rev-vdW-DF2 gives CH3C(CH3)OH on W(110) a net adsorbate charge (Bader partitioning of the electron density) of -0.46 e, a change in work function due to adsorption of one adsorbate per 1.14 nm² of -0.72 eV and a wavenumber of the stiffest harmonic adsorbate mode of 3567 cm⁻¹. rev-vdW-DF2//r2SCAN+rVV10 gives the reaction O-H* + Si2Cl6 → O-Si(SiCl3)Cl2* + HCl (first ligand exchange; SiCl3 = trichlorosilyl) on β-Ga2O3(010), hydroxylated, terminal OH 5.8 nm⁻², bridging OH 5.8 nm⁻² (1.37 nm² cell) (remark: r2SCAN+rVV10 missed its lab check on barriers; a lower path may exist) a surface reaction barrier from the adsorbed reactant, E_act of 0.11 eV, an apparent activation energy (TS relative to the separated reactants) of -0.51 eV, a backward barrier from the adsorbed products of 0.44 eV and an overall activation energy, largest rise from any state to a later one, with desorption included of 0.32 eV. HSE06 on r2SCAN geometries predicts that Al interstitial in a-MgSiO3 (mean over cells' lowest sites) (remark: not checked against measurements; a learned potential made the glass; a charge between them is left out, as it didn't stay on the guest) has an ε(3+/+) − Ev of 3.82 eV. PBEsol on HSE06 geometries gives the In–vacancy complex (In_Si–Va_Si) in diamond cubic Si (charge -1, spin 1, about D3d symmetry, nucleus: Si with 4 Si at 2.36 to 2.38 Å, 3.94 Å from the atom with the most spin, mean of 6 alike) a N↑ − N↓ in the atom's Voronoi cell of 0.012 electrons. r2SCAN+rVV10 gives polar orthorhombic (Pca21) HfO2 with Zr on 25% of the cation sites, with the dopants filling adjacent cation planes in turn, normal to the polar phase's b axis (stress-free, Hf24Zr8O64 cell, uniform polarization reversal through the tetragonal structure) an average anion displacement relative to the cations of 0.573 Å and an effective charge of an anion over its travel of -1.95 e. r²SCAN predicts that an O atom (bonded to 2 In and 1 Ga; 2.91 Å from the defect) at an O vacancy (charge 0; the missing O was bonded to 2 Ga and 1 Zn; nearest metals Ga at 1.6 Å, Ga at 1.6 Å, Zn at 2.0 Å, Zn at 3.8 Å and In at 3.8 Å) in a-InGaZnO4 (remark: not checked against measurements; a learned potential made the glass; with the core hole its sign may differ) has an initial-state contribution to the O 1s binding energy shift from the average over O atoms in the defect-free film of -0.15 eV and an initial-state oxygen 1s core-electron binding energy minus that of the same atom without the defect of -0.03 eV. rev-vdW-DF2 predicts that the (110) surface of CuAl (C2/m) (outer planes as cut: Al/Cu/Al/Al at depths of 0.0/0.4/0.8/1.3 Å, axes: 12.1 × 4.1 × 6.9 Å) (remark: not checked against measurements; the surface reconstructs far from this termination) has a specific surface energy (at mid-range chemical potentials) of 1.56 J m⁻², a specific surface energy (Al-poor limit) of 1.62 J m⁻² and a specific surface energy (Al-rich limit) of 1.50 J m⁻². rev-vdW-DF2 gives adsorbed cyclo-C(CH3)CH2CHCHCHCH on the (110) surface of molybdenum a minimum adsorbate–surface C–Mo distance of 2.22 Å, a minimum adsorbate–surface H–Mo distance of 1.98 Å, a maximum C-C bond length within the adsorbate of 1.52 Å and a d_C–H of the adsorbed species of 1.18 Å. HSE06-D3(BJ) on r2SCAN+rVV10 geometries gives a bilayer heterojunction with a WS2 top layer and a polar CuInP2S6 bottom layer (2×2 on 1×1 cells, the polar layer strained to fit, as the polar layer's dipole switches from away from WS2 to toward it) (remark: not checked against measurements) a change in the electric potential rise from the lower to the upper vacuum region of 1.016 V. r2SCAN + transition-state theory with a kT/h prefactor gives a threefold-coordinated Si atom (two Si neighbors, one Ge neighbor, one dangling bond) near the interface of nitrided SiO2 on Si0.75Ge0.25(110) strained to the in-plane lattice constant of Si (0.6 Å into the Si0.75Ge0.25 from interface 1, total charge 0, reaction: Si• + H2 → Si-H + H) (remark: one path at one site in one model; the released atom ends up bonded, not free; the same calculation in HSE06 missed its lab check) a decadic logarithm of the forward rate constant in 1/s, corrected for zero-point energy, at 125 °C of 2.6, a decadic logarithm of the forward rate constant in 1/s, corrected for zero-point energy, at 400 °C of 7.0, a log10(k_rev/s⁻¹) with zero-point energy correction at 125 °C of 6.3 and a log10(k_rev/s⁻¹) with zero-point energy correction at 400 °C of 9.2. r2SCAN+rVV10//rev-vdW-DF2 gives *SiCl3I → *SiCl3 + *I on C54-TiSi2(111) (Si-terminated) (remark: not checked against measurements) a ΔrE for separately adsorbed species of -1.01 eV. r2SCAN+rVV10 predicts that the etch step (*O)3SiF + HF(g) + H2O(g) → (*O)2SiF2 + *OH + H2O(g) (HF breaking the Si-O back bond, with H2O as the proton's relay; biaxially strained by +4%) on hydroxylated α-cristobalite SiO2(101) with 4.9 single silanols per nm² (1.76 nm² cell) has a lower bound on the magnitude of the transition-state imaginary frequency of 80 cm⁻¹.